DFT results

With HSE06 hybrid DFT, we obtain for the ScRhAs(10-10) surface [P-62m, no. 189] (11.4 Å slab) an E_vac − E_F of 3.55 eV.
Calculations on the TiVSi4(001) surface [C2/m, no. 12] (14.2 Å slab) with r2SCAN meta-GGA yield an E_vac − E_F of 4.35 eV.
Calculations on the TiIrGe(010) surface [Pnma, no. 62] (7.9 Å slab) with DFT (PBEsol) yield an E_vac − E_F of 4.51 eV.
With mBEEF, we obtain for the Mg4Rh2Ag3(10-10) surface [P-3m1, no. 164] (11.5 Å slab) an E_vac − E_F of 4.09 eV.
With DFT (PBEsol), we obtain for the PdCuAl2(110) surface [Fm-3m, no. 225] (8.5 Å slab) an E_vac − E_F of 4.75 eV.
Calculations on the Nb2Mo(001) surface [I4/mmm, no. 139] (19.4 Å slab) with DFT-LDA yield an E_vac − E_F of 3.43 eV.
With HSE12s+SOC, we obtain for the (110) surface of Ti2RuAu [P4/mmm] (6.4 Å film) an E_vac − E_F of 4.36 eV.
With HSE06 hybrid DFT, we obtain for the Sc3Au2Cu(101) surface [P4/mmm, no. 123] (9.4 Å slab) an E_vac − E_F of 3.62 eV.
With r2SCAN meta-GGA, we obtain for the (11-20) surface of Sc2In2S [R-3m] (7.0 Å film) an E_vac − E_F of 3.34 eV.
Calculations on the Hf2Nb3C2N3(100) surface [C2/m, no. 12] (4.6 Å slab) with DFT (PBEsol) yield an E_vac − E_F of 4.69 eV.
Calculations on the Mg5Rh6Cu(001) surface [Immm, no. 71] (6.5 Å slab) with HSE06 hybrid DFT yield an E_vac − E_F of 4.46 eV.
With rev-vdW-DF2, we obtain for the Sc2TiRu3Si3(010) surface [Amm2, no. 38] (5.8 Å slab) an E_vac − E_F of 4.06 eV.
Calculations on the (110) surface of Ba2Al [C2/m] (8.8 Å film) with r²SCAN+rVV10 (remark: doubtful: a label or description may not fit the structure that was computed) yield an E_vac − E_F of 2.32 eV.
With DFT (PBEsol), we obtain for the (100) surface of HfAg3 [P4/nmm] (9.6 Å film) an E_vac − E_F of 3.87 eV.
Calculations on a film, in (110) orientation, of ZrTiCu (roughly 9 angstroms thick) with v2-sregTM yield an E_vac − E_F of 4.00 eV.
With HSE06 hybrid DFT, we obtain for the (001) surface of EuPtGe [P213] (6.5 Å film) (remark: doubtful: the cells may differ in a second way, such as a distortion that only some of them made, so their differences needn't come from the stated change) an E_vac − E_F of 3.80 eV.